Calculated properties

compound & space group & case & theory & remark & result \\
\hline
the 180° domain wall on (31-40) in wurtzite ZnO & - & an IDB* with a kink every 3½ cells, whose step moves those kinks, at -3% biaxial strain across the polar axis & r2SCAN+rVV10 & not checked against measurements; small changes of the gap are unreliable & calculated electronic band gap (of a single domain, on the supercell's k-mesh) 1.17 eV; calculated electronic band gap (with the walls, on the supercell's k-mesh) 1.16 eV; upward shift of the valence band top from its single-domain position 0.05 eV; conduction-band edge shift relative to a single domain 0.05 eV \\
interstitial metal atom, Ge, in organosilicate low-k dielectric (SiCOH) with [CH3]/[Si] = 2/3 & - & defect charge 0, ensemble average over cells & DFT-r2SCAN & not checked against measurements; the glass is a bond-switching model; an electronic state is unsure & Em for migration 10 Å away from the lowest-energy site 2.59 eV \\
the reaction Ta(CH3)3Cl* + AlH3Cl* → TaH(CH3)3Cl* + AlH2Cl* on Al-terminated Al3Ta(110) & - & - & r2SCAN+rVV10//rev-vdW-DF2 & the same calculation in rev-vdW-DF2 missed its lab check & ΔE‡ from the separately adsorbed reactants 0.59 eV \\
cubic PtAl2 & Fm-3m & cubic fluorite phase, [100] tensile loading, zero lateral and shear stresses & DFT-r2SCAN & past the first instability in r2SCAN & dilatation at 55% applied strain in tension 18.9 %; dilatation at 57.5% applied strain in tension 20.3 %; dilatation at 60% applied strain in tension 21.5 %; dilatation at 62.5% applied strain in tension 22.6 % \\
an isolated pair of neutral Co and Cs atoms & - & lowest electronic state found, relative to the separate atoms & scalar-relativistic MP2 & not checked against measurements; less sure, as one determinant describes the pair poorly; far from CCSD(T), as second order isn't enough & potential energy of interaction with the atoms 1.8 Å apart 2.294 eV; potential energy of interaction with the atoms 2 Å apart -0.176 eV \\
polar orthorhombic (Pca21) HfO2 with Sn on 18.8% of the cation sites & - & stress-free, one quasi-random Hf26Sn6O64 cell, single domain, axis 1 the long one and 3 along the polarization as counted from fluorite & DFT-r2SCAN & not checked against measurements & thin-film piezoelectric coefficient d33,f along c, substrate-clamped -7.14 pm/V \\
the reaction MoCp2Cl2* + O* → MoCpCl2* + cyclo[CH(O)CHCHCHCH]* on Mo(110) & - & - & rev-vdW-DF2 & this method missed its lab check; the barrier may be far too high, as the path may not begin at the reactant's lowest pose; only an estimate, as no saddle converged; further bonds break past the saddle & ΔE‡ from the separately adsorbed reactants 1.05 eV \\
CH2NCH on the Mo/Si-terminated (110) surface of tetragonal MoSi2 & - & - & RPBE//rev-vdW-DF2 & the same calculation in rev-vdW-DF2 missed its lab check & E_form (ref. CH4(g), NH3(g), H2(g)) 3.30 eV \\